Simulation summary

Task: estimate the r2SCAN result for ordered CuSn0.5Ge0.5P2 (No. 82).
Answer: volume 20 Å³ per atom

Task: estimate the r2SCAN+rVV10 result for VSn2I6 (C2/m).
Answer: volume 38 Å³ per atom